- wurtzite AlN, hafnium-silicon pair (HfAl–SiAl), charge +1, spin 1/2, about C1 symmetry, nucleus: Al with 4 N at 1.88 to 1.91 Å, 5.33 Å from the atom with the most spin: HSE06 (remark: sensitive to the k-mesh; rough, as it's sensitive to the k-mesh; the isotropic part lacks core polarization) smallest-magnitude principal component of A(²⁷Al) 14.8 MHz, aluminum-27 A-tensor principal value ranked second by magnitude 14.9 MHz, ²⁷Al principal hyperfine constant A$_{ii}$ (largest in magnitude) 16.9 MHz